First-principles data

At the PBEsol level, a (010) slab of BiSeI (bismuth selenide iodide) [Pnma, no. 62] (4.2 Å slab) shows an ionization energy of 6.0 eV. In the lab, BiSeI (Pnma) shows an ionisation energy of 6.3 eV (approximate, BiOI contamination on sample surface).
According to LDA, a freestanding sheet of BN (boron nitride) [Fmm2, no. 42] (N = 3 layers) has an ionization energy of 6.0 eV.
At the HSE06@PBE level, a sheet of InSbSTe2 [R3m] (3 layers) (remark: doubtful) shows an ionization energy of 5.6 eV.
According to PBEsol, a (001) slab of RbBiO2 [C2/c, no. 15] (12.6 Å slab) has an ionization energy of 4.3 eV.